Task: estimate the r2SCAN+rVV10 result for the etch step PF3(g) → F (on 1 Ga) + PF2 (on 1 Ga and 1 N), with the surface's Ga-N formed, and Ga-N parted (PF3 breaking its P-F bond) on bare GaN(10-10) (0.99 nm² cell) (remark: the saddle covers only a later part of the step; so low a frequency is only rough).
Answer: ν<sub>imag</sub>(TS) (lower bound) 66 cm⁻¹

Task: estimate the r2SCAN+rVV10 result for the reaction O-AsCl2* + H2O → O-AsCl(OH)* + HCl (co-reactant's ligand exchange; following O-H* + AsCl3 → O-AsCl2* + HCl; the grafted As is bonded to one O of the surface) on α-cristobalite SiO<sub>2</sub>(101) with a single-silanol density of 4.9 nm⁻² (simulation cell of area 1.63 nm²) (remark: so low a frequency is only rough).
Answer: lower bound for the imaginary frequency ν‡ at the saddle point 64 cm⁻¹

Q: What does r2SCAN+rVV10 give for the etch step Br2(g) → Br (held as an anion, near the surface but with no covalent bond to it) + Br (on a further Si and a further Si), with the surface's Si-Si parted (the first reaction of Br2 near the Si-Si back bond of (*Si)2(*SiH)SiBr) on Si(100)-(2×1), with one H on each dimer atom (1.18 nm² cell) (remark: so low a frequency is only rough)?
A: The ν<sub>imag</sub>(TS) (lower bound) is 47 cm⁻¹.